Calculated properties

When the (10-12) face of HfScSn (space group No. 194) is calculated with DFT (PBEsol), the WF is 3.79 eV.

When GeS2 (space group No. 227) is calculated with r2SCAN meta-GGA, the total magnetic moment per atom is 0.00 Bohr magnetons per atom.

When BaGa3Rh2 (space group No. 63) is calculated with r2SCAN meta-GGA, the London magnetic penetration depth of the defect-free crystal (r2SCAN plus any SOC correction) is 70 nm, the ξ0 (clean limit, r2SCAN + any SOC correction) is 1903 nm, the product λ⟨ω²⟩ of EPC constant and mean square phonon frequency in r2SCAN, with any SOC correction is 92 meV² and the ω_log (r2SCAN, with any SOC correction) is 12.8 meV.

We ran rev-vdW-DF2 on Se3Ti (space group No. 11) and found that its enthalpy of formation is -0.86 eV atom⁻¹.

When the (100) face of BaO3Zn2 (space group No. 36) is calculated with r2SCAN meta-GGA, the E_surf is 0.83 J/m2.

When Fe5Al6 (space group I4/mmm) is calculated with r2SCAN+rVV10, the total magnetic moment per atom is 0.00 Bohr magnetons per atom.

We ran PBE0 on AsCsF4 (space group No. 4) and found that its calculated E_gap is 7.03 eV.

We ran the Bethe-Salpeter equation for an X-ray absorption spectrum (on r2SCAN's bands) on Ho2CCl2 (space group R-3m) and found that its BSE absorption cross-section at the first Cl K-edge peak is 0.17 Mb.

When AsZr (space group No. 225) is calculated with r2SCAN meta-GGA, the enthalpy of formation is -1.27 eV atom⁻¹.

We ran r2SCAN meta-GGA on Cu2Ga3Y3 (space group No. 63) and found that its mean atomic volume is 20.1 A^3/atom.

We ran r2SCAN meta-GGA on Mg2O3Zn (space group No. 36) and found that its total magnetic moment per atom is 0.00 Bohr magnetons per atom.

When C3NbZr2 (space group No. 62) is calculated with r2SCAN meta-GGA, the mean atomic volume is 12.4 A^3/atom.

When In7AlAs8 (space group F-43m) is calculated with phonons at Γ and the response to a field (r2SCAN+rVV10), the ε_static as supplied to AMSET is 14.7 and the effective POP energy is 29 meV.

We ran r2SCAN meta-GGA on Li4Ge3SiO10 (space group P1) and found that its D_calc is 3.23 g cm⁻³, its decomposition energy (negative if stable) is 17 meV/atom and its cohesive energy per atom is 5.05 eV atom⁻¹. Experiment gives Li2(Si0.25Ge0.75)2O5 (alloy, orthorhombic, Aem2) a density of 3.27 g/cm³ (single crystal, X-ray density).

When Ba4HfO6 (space group No. 167) is calculated with Boltzmann equation in the hybrid HSE06, the HSE06 BTE fraction of phonon thermal conductivity arising from intermode tunneling at 300 K is 19.86 %, the lattice thermal conductivity anisotropy κ_max/κ_min at 300 K (HSE06) is 1.56, the HSE06 lattice thermal conductivity along the least conductive direction at 300 K is 1.67 W/(m K), the mean relative phonon linewidth at 300 K (HSE06) is 3.4 % and the average lattice thermal conductivity at 300 K from the Boltzmann transport equation (HSE06) is 1.99 W/(m K).

When GeO4Ti (space group No. 65) is calculated with Boltzmann equation in r2SCAN, the proportion of κL due to wave-like phonon tunnelling at 300 K (Boltzmann equation, r2SCAN) is 2.54 %, the highest-to-lowest directional ratio of lattice thermal conductivity κl at 300 K obtained by solving the BTE with r2SCAN force constants is 2.14, the lowest directional κL at 300 K (r2SCAN) is 12.87 W/(m K), the mean fractional phonon linewidth at T = 300 K from r²SCAN Boltzmann transport calculations is 2.34 % and the Tr(κL)/3 at 300 K from DFT (r2SCAN) and the Boltzmann transport equation is 19.00 W/(m K).